First-principles data

Neutral interstitial silver (Agᵢ) in PdAuAg₆ (P6̄m2) (24-atom supercell, referenced to the pure elements) was studied in PBEsol, where its energy of formation equals 3.2 eV.